RuVNb (No. 8) | mBEEF (remark: doubtful: it includes the strain energy of another functional's geometry) | energy of mixing from V2Ru and Nb2Ru in the I4/mmm structure: 33.25 meV/atom